{"formula": "α-Si3N4", "case": "Re_Si center, 6c Wyckoff site, 4 N neighbors, mean distance 1.74 Å", "xc": "r2SCAN", "distance from the Re atom to its nearest neighbour, N (charge -1) [Å]": 1.92, "displacement of the Re atom from the lattice site (charge -1) [Å]": 0.42}